Calculated properties

formula & symmetry & functional & hole DOS mass m_dh [m_0] & N_V (300 K) [per cm³] & valence-band separation E_v1 − E_v2 [eV] \\
\hline
monoclinic ordered CaI1.5Cl0.5 & C2/m, No. 12 & r2SCAN+rVV10 & 2.9 & 1.3e+20 & 0.00 \\